In4AlPSb4 in R3m was studied in HSEsol, where its average volume per atom equals 31.0 Å3/atom.